According to PBEsol on HSE06 geometries, the S_O–V_O complex in zincite (ZnO) (charge +1, spin 1/2, about Cs symmetry, nucleus: Zn with 3 O at 1.91 to 1.94 Å, 3.51 Å from the atom with the most spin) (remark: this charge is never the stable one) has a quadrupole coupling eQVzz/h of ⁶⁷Zn of 52.4 MHz and a net spin on the atom (in its Voronoi cell) of 0.062 electrons.
At the r2SCAN on HSE06 geometries level, substitutional vanadium on the gallium site in InGaZnO4 in P2/m (Ga and Zn ordered in rows, charge 0, spin 1, about Cs symmetry, nucleus: Zn with 4 O at 1.98 to 2.00 Å, 3.18 Å from the atom with the most spin, mean of 2 alike) shows a quadrupole coupling eQVzz/h of ⁶⁷Zn of -5.67 MHz and a net spin on the atom (in its Voronoi cell) of 0.004 electrons.
At the r2SCAN on HSE06 geometries level, Fe on Ga's site next to Zn on Ga's site in β-Ga2O3 in C2/m (charge -1, spin 5/2, on the Ga site with 4 O at a mean 1.84 Å and the Ga site with 6 O at a mean 2.00 Å, about C1 symmetry, nucleus: Zn with 4 O at 1.92 to 1.96 Å, part of the defect, 3.27 Å from the atom with the most spin) shows a quadrupole coupling eQVzz/h of ⁶⁷Zn of 8.31 MHz and a net spin on the atom (in its Voronoi cell) of 0.012 electrons.